According to r²SCAN ΔSCF on r²SCAN+rVV10 geometries, a surface Si atom (bonded to 3 Si, and to O of the adsorbate; 0.3 Å below the adsorbate-free surface's top heavy atom) beside reacted SiMe3(OH) (split into C3H9Si (on Si) and OH (on Si)) on pristine p(2×2)-reconstructed Si(100) with buckled dimers (areal coverage of 0.85 per square nanometer) (remark: its lab check passed, but had no case like this; other products may be lower) has a Si 2p3/2 core-electron binding energy (CEBE) from the adsorbate-free substrate's vacuum level on a scale anchored to one measured line of 104.99 eV, an EB(Si 2p3/2) − EB(substrate Si 2p3/2) of 0.75 eV, a Si 2p3/2 XPS shift due to initial-state effects, measured from the substrate's own peak of 0.40 eV and a relaxation contribution to the Si 2p3/2 chemical shift with respect to the substrate peak of 0.35 eV. According to r²SCAN ΔSCF on r²SCAN+rVV10 geometries, a Si atom (in H7NSi3; bonded to 3 H and N, and to 2 W of the surface) of reacted trisilylamine (split into H8NSi3 (on W) and H (on W)) on adsorbate-free W(110) (areal coverage of 0.88 per square nanometer) (remark: its lab check passed, but had no case like this; other products may be lower) has a Si 2p3/2 core-level binding energy relative to EF (calibrated against one experimental peak) of 100.50 eV.